Ta₃MoAs₄ (#5) by DFT (r2SCAN) → calculated density 11.43 g/cm3, nearest-neighbor distance averaged over all atoms 2.591 Å, a-axis lattice constant 4.849 Å, b 11.61 Å, length of lattice vector c 4.848 Å, β angle of the conventional unit cell 90.42 °
HfZrMoAu (F-43m) by DFT (r2SCAN) → calculated density 12.43 g/cm3, nearest-neighbor distance averaged over all atoms 2.901 Å, a-axis lattice constant 6.700 Å, average nearest-neighbor distance at the 8-coordinate Au site 2.901 Å
PtHg5 (Cmmm) by DFT (PBEsol) → calculated density 16.58 g/cm3, nearest-neighbor distance averaged over all atoms 2.982 Å, a-axis lattice constant 4.302 Å, b 13.50 Å, length of lattice vector c 4.132 Å, average nearest-neighbor distance at the 12-coordinate Hg site 3.058 Å
Ba₂AsCl (#166) by DFT (PBEsol) → calculated density 4.556 g/cm3, nearest-neighbor distance averaged over all atoms 3.238 Å, a-axis lattice constant 4.673 Å, length of lattice vector c 22.26 Å, average nearest-neighbor distance at the 6-coordinate As site 3.200 Å
Al₃InS₂Se₄ (#1) by DFT (r2SCAN) → calculated density 3.753 g/cm3, nearest-neighbor distance averaged over all atoms 2.307 Å, a-axis lattice constant 6.738 Å, b 6.769 Å, length of lattice vector c 7.476 Å, average nearest-neighbor distance around Al (CN = 4) 2.375 Å
Ti2Pd3 (C2/m) by DFT (r2SCAN) → calculated density 9.044 g/cm3, nearest-neighbor distance averaged over all atoms 2.663 Å, a-axis lattice constant 8.768 Å, b 3.767 Å, length of lattice vector c 6.236 Å, β angle of the conventional unit cell 132.3 °
V₃Ta₂MoC₆ (#99) by DFT (r2SCAN) → calculated density 9.404 g/cm3, nearest-neighbor distance averaged over all atoms 2.074 Å, a-axis lattice constant 3.050 Å, length of lattice vector c 12.96 Å, average nearest-neighbor distance at the 6-coordinate Mo site 2.174 Å
Ag₂InScSe₃S (#1) by DFT (r2SCAN) → calculated density 4.974 g/cm3, nearest-neighbor distance averaged over all atoms 2.525 Å, a-axis lattice constant 6.029 Å, b 6.034 Å, length of lattice vector c 7.284 Å, average nearest-neighbor distance at the 4-coordinate Ag site 2.640 Å
YTi2Al6 (P6/mmm) by DFT (r2SCAN) → calculated density 3.650 g/cm3, nearest-neighbor distance averaged over all atoms 2.640 Å, a-axis lattice constant 7.658 Å, length of lattice vector c 3.104 Å, average nearest-neighbor distance at the 14-coordinate Ti site 2.989 Å
MnNi₅ (#187) by DFT (r2SCAN) → calculated density 8.674 g/cm3, nearest-neighbor distance averaged over all atoms 2.480 Å, a-axis lattice constant 2.523 Å, length of lattice vector c 12.10 Å, average nearest-neighbor distance at the 12-coordinate Mn site 2.519 Å
Fe₃Ge (#225), (110) in-plane biaxial strain of +2% by DFT (r2SCAN) → calculated density 8.233 g/cm3, nearest-neighbor distance averaged over all atoms 2.472 Å, shortest Fe nearest-neighbour distance 2.472 Å, longest Fe–neighbour distance in the first coordination sphere 2.541 Å, strain perpendicular to the (110) plane -2.148 %
AuSi (#62) by DFT (r2SCAN) → calculated density 9.922 g/cm3, nearest-neighbor distance averaged over all atoms 2.450 Å, a-axis lattice constant 7.318 Å, b 3.910 Å, length of lattice vector c 5.265 Å, average nearest-neighbor distance at the 8-coordinate Si site 2.844 Å